First-principles data

Crystal & Symmetry & Method & Result \\
\hline
K$_2$UWO$_6$ & I4/mmm, no. 139 & r2SCAN+U & mean Bader atomic volume of potassium 16.9 Å³; mean Bader atomic volume of uranium 15.3 Å³; mean Bader atomic volume of tungsten 9.7 Å³; mean Bader atomic volume of oxygen 13.9 Å³ \\
HfRh$_2$ & Pnma, no. 62 & r²SCAN & ρλ along the worst axis 28.1 ×10⁻¹⁶ Ω m² \\
BaBi2O4 & R-3m & r2SCAN+rVV10 & in-plane electron effective mass m*$_{ab}$ 1.3 m0; effective electron mass in the c direction 14 m0 \\
TaWIr$_2$ & Pmmm, no. 47 & r²SCAN & spectral reflectance R(λ) at 450 nm 57 %; spectral reflectance R(λ) at 550 nm 54 %; spectral reflectance R(λ) at 633 nm 50 %; spectral reflectance R(λ) at 650 nm 49 % \\